First-principles data

The neutral In self-interstitial in In2S (indium(I) sulfide) (#166) (24-atom cell) was studied in vdW-DF3-opt1, where its density of states within about 0.4 eV of the Fermi energy equals 0.317 states/eV per atom.